DFT results

DFT-r2SCAN predicts that CuSc2B6 (#55) has an abs. cross section per particle volume (small sphere in water, 400–700 nm) of 17 μm²/μm³ and an abs. cross section per particle volume (small sphere in water, 700–1350 nm) of 7.1 μm²/μm³.